DFT results

Experiment gives In2O3 (Ia-3) an ionisation energy of 8.15 eV.
Q: What does DFT-PBE give for a (0001)-oriented corundum-type In2O3 surface (#167) (4.9 Å thick)?
A: The ionization potential is 5.62 eV.

Task: estimate the WC result for a (10-10)-oriented Al3Cu surface (#164) (7.3 Å thick).
Answer: calculated band gap 0.00 eV

Task: estimate the DFT (LDA) result for a sheet of TaMoSe4 (Cm) (1 layer).
Answer: density of states within about 0.2 eV of the Fermi level 0.602 states/eV per atom

Q: What does DFT-PBE give for a neutral Al-on-Ti antisite in TiAl4 (Immm) (35-atom cell)?
A: The density of states within about 0.4 eV of the Fermi level is 0.608 states/eV per atom.

In experiments on AlAs (F-43m), the electron affinity is 3.5 eV (approximate value).
Task: estimate the DFT-PBE result for the (11-20) surface of wurtzite AlAs (P63mc) (10.0 Å film).
Answer: electron affinity 3.91 eV

Q: What does DFT-PBEsol give for a (100)-oriented Ag2SrSi2 surface (#139) (8.6 Å thick) (remark: doubtful)?
A: The density of states within about 0.2 eV of the Fermi level is 0.389 states/eV per atom.

Task: estimate the DFT-r2SCAN result for a (001)-oriented Al2Co surface (#139) (8.3 Å thick).
Answer: surface energy 1.83 J/m²

Task: estimate the rSCAN result for Ru5Ta2Ti3 (#10) (remark: doubtful: it includes the strain energy of another functional's geometry).
Answer: formation energy -0.64 eV per atom

Task: estimate the DFT-PBE result for Cr_Li⁰ in CrLiAsBr (#156) (36-atom simulation cell).
Answer: calculated widest gap near the Fermi level 0.302 eV and calculated gap between filled and empty levels 0.176 eV

Task: estimate the PBE+D3(BJ) result for Nb_W (site 2 of 2) in VMoW2S8 (#25) (1 in every 4 substituted).
Answer: lattice constant a 3.169 Å, lattice constant b 11.89 Å, lattice constant c 5.485 Å, mean distance from the doped site to its 6 nearest neighbours 2.428 Å and change in volume per atom 0.912 %

In the lab, bulk TiMgO3 (R-3) shows a band gap of 3.7 eV (298 K).
Q: What does HSEsol give for a (0001)-oriented ilmenite-type TiMgO3 surface (18.5 Å thick)?
A: The calculated smallest direct gap is 5.267 eV.

Task: estimate the PET-OMat-S (machine-learned potential) result for Al2CoRu (#123) (remark: without LO-TO splitting).
Answer: highest zone-center phonon frequency 365 cm⁻¹

Q: What does DFT-PBE give for alpha-Zr (#194)?
A: The density of states within about 0.2 eV of the Fermi level is 1.000 states/eV per atom and the mean Fermi velocity is 2.957 10⁵ m/s.

Q: What does DFT-r2SCAN give for TiZrCaBaO6 (#216)?
A: The mean electron effective mass is 0.64 electron masses.

Q: What does DFT-PBEsol give for a (10-10)-oriented TiNbN2 surface (#164) (7.6 Å thick)?
A: The surface energy is 2.06 J/m².

Task: estimate the DFT-r2SCAN result for NbTi2CN2 (#44).
Answer: lattice constant a 3.063 Å, lattice constant b 4.309 Å and lattice constant c 9.240 Å